Calculations on the reaction H* + H* → H2(g) (recombinative desorption) at two bonded surface atoms (Ga-H and As-H) on otherwise bare GaAs (110) face strained +1.5% parallel to the surface (1.39 nm² cell) with r2SCAN+rVV10 yield a net charge of the reacting As atom from Bader analysis of the transition state of -0.56 e and a net charge of the reacting Ga atom from Bader analysis of the transition state of 0.79 e.
Calculations on the reaction AsH3(g) → AsH2* + H* (dissociative adsorption; AsH2 goes to the Ga rest atom and H to the Ga adatom) at an adatom and the nearest rest atom (bare Ga and bare Ga) on clean Ga-adatom GaN(0001)-(2×2) surface (1.05 nm² cell) with r2SCAN+rVV10 yield a net charge of the reacting As atom from Bader analysis of the transition state of 0.34 e and a net charge of the reacting H atom from Bader analysis of the transition state of -0.11 e.